First-principles data

According to DFT (r2SCAN), an O atom (bonded to 1 In, 1 Ga and 1 Zn; to 2 In and 1 Ga without the defect; 2.01 Å from the defect) at an O vacancy holding one H (charge +1; as H on metal; the missing O was bonded to 2 In and 1 Zn; nearest metals Zn at 2.1 Å, In at 2.1 Å, In at 2.1 Å, Ga at 3.0 Å and Zn at 3.5 Å) in amorphous InGaZnO4 (cooled at 3 K/ps) (remark: such values missed their lab check; a learned potential made the glass) has a quadrupole coupling C_Q of ¹⁷O of 2.72 MHz and a field-gradient asymmetry η of 0.87.